Task: estimate the MACE-MPA-0 (machine-learned potential) result for WPtAu (space group I4mm).
Answer: bulk modulus 208 GPa

Q: What does HSE12 give for V<sub>6</sub>CN<sub>2</sub> (space group P312)?
A: The bulk modulus is 310 GPa.

Q: What does PET-OMAD-S+D3(BJ) (machine-learned potential) give for Ba<sub>2</sub>GeI<sub>6</sub> (space group R-3m)?
A: The bulk modulus is 16 GPa.

Q: What does GGA-PBEsol give for Ni<sub>6</sub>Cu<sub>2</sub>C (space group Fm-3m)?
A: The bulk modulus is 222 GPa.